MgMnGe in P4/nmm, (100) surface, 9.6 Å film by MACE-MPA-0 (machine-learned potential) -> surface energy γ 1.07 J m-2
MgBa₃Ge₂ in Ibam, (010) surface plane, 7.7 Å film by SevenNet-0+D3(BJ) (machine-learned potential) -> surface energy γ 0.31 J m-2
Au₂RhSc in I4̄m2, (100) surface plane, 8.1 Å film by r2SCAN+SOC (remark: doubtful: it includes the strain energy of another functional's geometry) -> surface energy γ 1.67 J m-2
Sr2Au2PAs in P-6m2, (11-20) surface, 6.6 Å film by r2SCAN+SOC (remark: doubtful: it includes the strain energy of another functional's geometry) -> surface energy γ 0.89 J m-2
ZrIn2Al in I4/mmm, (100) surface, 8.2 Å film by PBEsol -> surface energy γ 1.46 J m-2
AgMg₃Sr₄ in P4/mmm, (110) surface plane, 14.3 Å film by HSE06 (remark: doubtful: it includes the strain energy of another functional's geometry) -> surface energy γ 0.50 J m-2
InPt₂Y₂ in P4/mbm, (100) surface plane, 15.4 Å film by r2SCAN+SOC -> surface energy γ 1.49 J m-2
RuNi5 in Pmmn, (010) surface, 7.5 Å film by HISS (remark: doubtful: it includes the strain energy of another functional's geometry) -> surface energy γ 1.72 J m-2
AlNbCN in P3m1, (11-20) surface, 4.8 Å film by r2SCAN -> surface energy γ 1.70 J m-2
tetragonal CeC₂ in I4/mmm, (110) surface plane, 13.1 Å film by PBEsol -> surface energy γ 0.86 J m-2
In3Ga2As5 in C2, (100) surface, 9.4 Å film by r2SCAN -> surface energy γ 0.98 J m-2
CuPtNb in P6̄m2, (112̄0) surface plane, 4.3 Å film by LDA (remark: doubtful: it includes the strain energy of another functional's geometry) -> surface energy γ 2.71 J m-2
Sc2ZnN in Cmcm, (001) surface, 6.6 Å film by r2SCAN -> surface energy γ 1.48 J m-2
Zn₄Cu₅Ag in P4/mmm, (101) surface plane, 5.7 Å film by HSE06 (remark: doubtful: it includes the strain energy of another functional's geometry) -> surface energy γ 1.29 J m-2
Co₂BaB₂ in I4/mmm, (100) surface plane, 12.6 Å film by r2SCAN+rVV10 -> surface energy γ 2.06 J m-2
In₂TeS₄ in I4/m, (100) surface plane, 7.3 Å film by PET-OMat-S (machine-learned potential) -> surface energy γ 0.16 J m-2
ZnSrBaP₂ in Cmc2₁, (010) surface plane, 8.3 Å film by vdW-DF3-opt2 (remark: doubtful: it includes the strain energy of another functional's geometry) -> surface energy γ 0.79 J m-2
CuHg2InSe4 in Cm, (010) surface, 8.4 Å film by r2SCAN -> surface energy γ 0.24 J m-2
PdVS₂ in P6̄m2, (112̄0) surface plane, 7.7 Å film by HSE06 (remark: doubtful: it includes the strain energy of another functional's geometry) -> surface energy γ 1.09 J m-2
Ga₂Pd₆Sc in C2/m, (010) surface plane, 9.0 Å film by r2SCAN (remark: doubtful: the cells may differ in a second way, such as a distortion that only some of them made, so their differences needn't come from the stated change) -> surface energy γ 1.20 J m-2
Zn₅Cu₄Rh in P4/mmm, (101) surface plane, 11.6 Å film by r2SCAN+SOC (remark: doubtful: it includes the strain energy of another functional's geometry) -> surface energy γ 1.72 J m-2
MgRb₂ClBr₃ in Immm, (100) surface plane, 10.0 Å film by HSE12+SOC (remark: doubtful: it includes the strain energy of another functional's geometry) -> surface energy γ 0.17 J m-2
Nb₈TaTi₂ in C2/m, (001) surface plane, 12.3 Å film by r2SCAN -> surface energy γ 2.35 J m-2
LaCaPTe in R3m, (112̄0) surface plane, 6.5 Å film by PBEsol -> surface energy γ 1.01 J m-2
Ba2CaS3 in Immm, (001) surface, 13.0 Å film by LDA (remark: doubtful: it includes the strain energy of another functional's geometry) -> surface energy γ 0.85 J m-2
Al₄AgCo₂ in R3m, (112̄0) surface plane, 5.6 Å film by PBEsol -> surface energy γ 1.51 J m-2
AlPdIrZr in F4̄3m, (110) surface plane, 6.7 Å film by PBEsol -> surface energy γ 1.67 J m-2
RbCsBr₂F₂ in I4mm, (110) surface plane, 11.8 Å film by PBEsol -> surface energy γ 0.08 J m-2
BiGa₂In₆ in C2/m, (010) surface plane, 9.4 Å film by r2SCAN (remark: doubtful: it includes the strain energy of another functional's geometry) -> surface energy γ 0.35 J m-2
AlAg₄ in I4/m, (110) surface plane, 9.0 Å film by r2SCAN -> surface energy γ 1.16 J m-2
Ir₂Nb₂Mg in P4/mbm, (100) surface plane, 11.5 Å film by PET-OMat-S (machine-learned potential) -> surface energy γ 2.31 J m-2
Hf₂MgS₄ in C2/m, (001) surface plane, 11.0 Å film by BLYP (remark: doubtful: it includes the strain energy of another functional's geometry) -> surface energy γ 1.39 J m-2